{"formula": "amorphous InGaZnO4", "case": "In atom (neighbours O at 2.02, 2.05, 2.12 and 2.22 Å; nearest metal Zn at 3.28 Å; 3.05 Å from the defect) at an O vacancy (charge +2; the missing O was bonded to 3 In and 1 Ga; nearest metals In at 2.1 Å, Ga at 2.3 Å, In at 2.5 Å, In at 3.0 Å and Ga at 3.3 Å)", "xc": "LAK on r2SCAN geometries", "remark": "such values missed their lab check, which had only other elements; a learned potential made the glass; includes a lasting rearrangement of the glass", "¹¹⁵In NQCC (C_Q) [MHz]": -238, "asymmetry parameter of the nuclear quadrupole interaction": 0.53}
{"formula": "amorphous oxide with a metal composition of In:Ga:Zn = 2:1:1", "case": "In atom (bonded to 5 O; 2.58 Å from the defect) at an O vacancy holding two H (charge +2; as one H on metal and a hydroxyl; the missing O was bonded to 4 In; nearest metals In at 2.0 Å, In at 2.3 Å, In at 2.4 Å, In at 2.7 Å and In at 3.6 Å)", "xc": "HSE06 on r2SCAN geometries", "remark": "such values missed their lab check, which had only other elements; a learned potential made the glass", "¹¹⁵In NQCC (C_Q) [MHz]": 79}
{"formula": "amorphous In2O3", "case": "In atom (bonded to 6 O; 3.92 Å from the defect) at an O vacancy holding one H (charge +1; as H on metal; the missing O was bonded to 4 In; nearest metals In at 1.9 Å, In at 2.2 Å, In at 2.3 Å, In at 2.5 Å and In at 3.7 Å)", "xc": "LAK on r2SCAN geometries", "remark": "such values missed their lab check, which had only other elements; a learned potential made the glass", "¹¹⁵In NQCC (C_Q) [MHz]": -135}
{"formula": "amorphous oxide with a metal composition of In:Ga:Zn = 10:1:1", "case": "In atom (bonded to 6 O at 2.13 to 2.41 Å), non-defective cell, melt-quench realization 3", "xc": "HSE06 on r2SCAN geometries", "remark": "such values missed their lab check, which had only other elements; a learned potential made the glass; the sign means little, as η is near 1", "¹¹⁵In NQCC (C_Q) [MHz]": 80}
{"formula": "amorphous oxide with a metal composition of In:Ga:Zn = 5:1:6", "case": "In atom (bonded to 5 O; to 6 O without the defect; 2.56 Å from the defect) at an O vacancy holding two H (charge +2; as one H on metal and a hydroxyl; the missing O was bonded to 1 In, 1 Ga and 1 Zn; nearest metals Zn at 1.7 Å, Ga at 2.0 Å, In at 2.8 Å, Zn at 3.3 Å and Zn at 3.3 Å)", "xc": "r2SCAN meta-GGA", "remark": "such values missed their lab check, which had only other elements; a learned potential made the glass", "¹¹⁵In NQCC (C_Q) [MHz]": -94, "asymmetry parameter of the nuclear quadrupole interaction": 0.89}
{"formula": "amorphous In-Ga-Zn oxide (In:Ga:Zn = 1:1:2)", "case": "In atom (bonded to 6 O at 2.11 to 2.48 Å), defect-free, quenched sample 6", "xc": "r2SCAN with semicore states", "remark": "such values missed their lab check, which had only other elements; a learned potential made the glass", "¹¹⁵In NQCC (C_Q) [MHz]": 207}
{"formula": "amorphous In-Ga-Zn oxide (In:Ga:Zn = 5:1:3)", "case": "In atom (bonded to 6 O; 2.53 Å from the defect) (the higher in coupling of 2 such) at interstitial H (charge +1; as a hydroxyl; nearest metals In at 2.5 Å, In at 2.5 Å, In at 3.0 Å, In at 3.0 Å and In at 3.0 Å)", "xc": "r2SCAN meta-GGA", "remark": "such values missed their lab check, which had only other elements; a learned potential made the glass", "¹¹⁵In NQCC (C_Q) [MHz]": -76, "asymmetry parameter of the nuclear quadrupole interaction": 0.80}
{"formula": "amorphous InGaO_x (In/Ga = 3/1)", "case": "In atom (neighbours O at 2.06, 2.26, 2.30, 2.37 and 2.40 Å; H at 1.73 Å; nearest metal Ga at 2.94 Å; 1.73 Å from the defect) at an O vacancy holding one H (charge +1; as H on metal; the missing O was bonded to 4 In; nearest metals In at 2.1 Å, In at 2.2 Å, In at 2.3 Å, In at 3.0 Å and Ga at 3.3 Å)", "xc": "HSE06 on r2SCAN geometries", "remark": "such values missed their lab check, which had only other elements; a learned potential made the glass", "¹¹⁵In NQCC (C_Q) [MHz]": -536, "asymmetry parameter of the nuclear quadrupole interaction": 0.30}